First-principles data

According to DFT-r2SCAN, an In atom (bonded to 6 O; 3.55 Å from the defect) at an O vacancy holding two H (charge 0; as two H on metals; the missing O was bonded to 3 In and 1 Ga; nearest metals Ga at 1.9 Å, In at 2.3 Å, In at 2.6 Å, In at 2.6 Å and Ga at 3.3 Å) in amorphous multicomponent oxide with In, Ga and Zn cations in a mole ratio of 2:1:2 (remark: not checked against measurements; a learned potential made the glass; with the core hole its sign may differ) has an initial-state chemical shift of the In 1s binding energy from its mean in the defect-free film of -0.44 eV and an initial-state ΔBE(In 1s) vs. the same atom without the defect of 0.07 eV.